Computed values

Task: estimate the scalar-relativistic r²SCAN result for a free pair of neutral titanium and cobalt atoms (putative electronic ground state).
Answer: energy of the next electron configuration found above the lowest (1.6 Å apart) 0.03 eV

Task: estimate the scalar-relativistic r²SCAN result for an isolated pair of neutral Si and Sr atoms (lowest electronic state found).
Answer: energy of the next electron configuration found above the lowest (1.8 Å apart) 0.89 eV, energy of the next electron configuration found above the lowest (2 Å apart) 0.15 eV, energy of the next electron configuration found above the lowest (2.2 Å apart) 0.40 eV, energy of the next electron configuration found above the lowest (2.4 Å apart) 0.17 eV and energy of the next electron configuration found above the lowest (2.6 Å apart) 0.27 eV

Task: estimate the scalar-relativistic r²SCAN result for a free pair of neutral hydrogen and magnesium atoms (putative electronic ground state).
Answer: energy of the next electron configuration found above the lowest (0.6 Å apart) 0.93 eV

Q: What does scalar-relativistic r²SCAN give for an isolated pair of neutral Tc and Hg atoms (lowest electronic state found)?
A: The energy of the next electron configuration found above the lowest (1.5 Å apart) is 0.07 eV, the energy of the next electron configuration found above the lowest (1.6 Å apart) is 0.02 eV, the energy of the next electron configuration found above the lowest (1.8 Å apart) is 0.27 eV, the energy of the next electron configuration found above the lowest (2 Å apart) is 0.06 eV, the energy of the next electron configuration found above the lowest (2.2 Å apart) is 0.33 eV and the energy of the next electron configuration found above the lowest (2.4 Å apart) is 0.25 eV.

Task: estimate the scalar-relativistic r²SCAN result for an isolated pair of neutral Zr and Tc atoms (lowest electronic state found).
Answer: energy of the next electron configuration found above the lowest (1.8 Å apart) 0.45 eV and energy of the next electron configuration found above the lowest (2 Å apart) 0.60 eV

Task: estimate the scalar-relativistic r²SCAN result for an isolated pair of neutral Zr and Hg atoms (lowest electronic state found).
Answer: energy of the next electron configuration found above the lowest (0.9 Å apart) 0.04 eV, energy of the next electron configuration found above the lowest (1 Å apart) 0.02 eV, energy of the next electron configuration found above the lowest (1.1 Å apart) 0.18 eV, energy of the next electron configuration found above the lowest (1.2 Å apart) 0.20 eV, energy of the next electron configuration found above the lowest (1.3 Å apart) 0.11 eV and energy of the next electron configuration found above the lowest (1.4 Å apart) 0.07 eV

Task: estimate the scalar-relativistic r²SCAN result for a free pair of neutral scandium and technetium atoms (putative electronic ground state).
Answer: energy of the next electron configuration found above the lowest (0.25 Å apart) 0.94 eV, energy of the next electron configuration found above the lowest (0.3 Å apart) 0.27 eV, energy of the next electron configuration found above the lowest (0.4 Å apart) 0.11 eV, energy of the next electron configuration found above the lowest (0.45 Å apart) 0.30 eV, energy of the next electron configuration found above the lowest (1.5 Å apart) 0.50 eV and energy of the next electron configuration found above the lowest (1.6 Å apart) 0.05 eV

Q: What does scalar-relativistic r²SCAN give for an isolated pair of neutral Li and Tl atoms (lowest electronic state found)?
A: The energy of the next electron configuration found above the lowest (0.125 Å apart) is 0.82 eV, the energy of the next electron configuration found above the lowest (1.2 Å apart) is 1 eV, the energy of the next electron configuration found above the lowest (1.3 Å apart) is 0.98 eV, the energy of the next electron configuration found above the lowest (1.4 Å apart) is 0.89 eV, the energy of the next electron configuration found above the lowest (1.5 Å apart) is 0.75 eV and the energy of the next electron configuration found above the lowest (1.6 Å apart) is 0.58 eV.

Q: What does scalar-relativistic r²SCAN give for a free pair of neutral scandium and tin atoms (putative electronic ground state)?
A: The energy of the next electron configuration found above the lowest (0.7 Å apart) is 0.39 eV, the energy of the next electron configuration found above the lowest (0.8 Å apart) is 0.05 eV, the energy of the next electron configuration found above the lowest (0.9 Å apart) is 0.74 eV, the energy of the next electron configuration found above the lowest (1.1 Å apart) is 0.63 eV, the energy of the next electron configuration found above the lowest (1.2 Å apart) is 0.24 eV and the energy of the next electron configuration found above the lowest (1.3 Å apart) is 0.64 eV.

Q: What does scalar-relativistic r²SCAN give for a free pair of neutral bromine and rubidium atoms (putative electronic ground state)?
A: The energy of the next electron configuration found above the lowest (1.1 Å apart) is 0.53 eV, the energy of the next electron configuration found above the lowest (1.2 Å apart) is 0.49 eV, the energy of the next electron configuration found above the lowest (1.3 Å apart) is 0.07 eV and the energy of the next electron configuration found above the lowest (1.4 Å apart) is 0.09 eV.

Q: What does scalar-relativistic r²SCAN give for a homonuclear pair of neutral tantalum atoms in isolation (putative electronic ground state)?
A: The energy of the next electron configuration found above the lowest (2 Å apart) is 0.31 eV.

Task: estimate the scalar-relativistic r²SCAN result for a free pair of neutral ruthenium and cadmium atoms (putative electronic ground state).
Answer: energy of the next electron configuration found above the lowest (1 Å apart) 0.59 eV, energy of the next electron configuration found above the lowest (1.1 Å apart) 0.33 eV, energy of the next electron configuration found above the lowest (1.2 Å apart) 0.04 eV, energy of the next electron configuration found above the lowest (1.3 Å apart) 0.37 eV, energy of the next electron configuration found above the lowest (1.4 Å apart) 0.61 eV and energy of the next electron configuration found above the lowest (1.5 Å apart) 0.59 eV

Task: estimate the scalar-relativistic r²SCAN result for a free pair of neutral iron and hafnium atoms (putative electronic ground state).
Answer: energy of the next electron configuration found above the lowest (0.7 Å apart) 0.40 eV, energy of the next electron configuration found above the lowest (0.8 Å apart) 0.42 eV, energy of the next electron configuration found above the lowest (0.9 Å apart) 0.67 eV, energy of the next electron configuration found above the lowest (1 Å apart) 0.77 eV, energy of the next electron configuration found above the lowest (1.1 Å apart) 0.76 eV and energy of the next electron configuration found above the lowest (1.2 Å apart) 0.74 eV

Task: estimate the scalar-relativistic r²SCAN result for a free pair of neutral yttrium and palladium atoms (putative electronic ground state).
Answer: energy of the next electron configuration found above the lowest (0.3 Å apart) 0.89 eV, energy of the next electron configuration found above the lowest (0.35 Å apart) 0.06 eV, energy of the next electron configuration found above the lowest (0.4 Å apart) 0.33 eV, energy of the next electron configuration found above the lowest (0.45 Å apart) 0.06 eV, energy of the next electron configuration found above the lowest (0.5 Å apart) 0.07 eV and energy of the next electron configuration found above the lowest (0.6 Å apart) 0.61 eV

Q: What does scalar-relativistic r²SCAN give for an isolated pair of neutral Co and La atoms (lowest electronic state found)?
A: The energy of the next electron configuration found above the lowest (0.3 Å apart) is 0.20 eV, the energy of the next electron configuration found above the lowest (0.45 Å apart) is 0.85 eV, the energy of the next electron configuration found above the lowest (0.5 Å apart) is 0.61 eV, the energy of the next electron configuration found above the lowest (0.6 Å apart) is 0.54 eV, the energy of the next electron configuration found above the lowest (0.7 Å apart) is 0.04 eV and the energy of the next electron configuration found above the lowest (0.8 Å apart) is 0.30 eV.

Task: estimate the scalar-relativistic r²SCAN result for an isolated pair of neutral O and F atoms (lowest electronic state found).
Answer: energy of the next electron configuration found above the lowest (0.4 Å apart) 0.81 eV, energy of the next electron configuration found above the lowest (0.45 Å apart) 0.64 eV and energy of the next electron configuration found above the lowest (0.6 Å apart) 0.81 eV